DFT results

compound  symmetry  case  method  near-Fermi-level density of states (DOS, window half-width ≈ 0.4 eV) [states/eV per atom]
Pd₂Si (palladium silicide)  Fm3̄m, No. 225  arsenic dopant on a silicon site (As(Si)), 1 out of 8  r²SCAN  0.492
CeNiB₄ (cerium nickel boride)  I4/mmm, No. 139  -  mBEEF  0.967
CeMo2CSi2  P4/mmm  -  revTPSS  1.177
La5Ru2Ga  Fmmm  Ca substituting for La (site 1 of 3), 1 in 20  PBEsol  0.887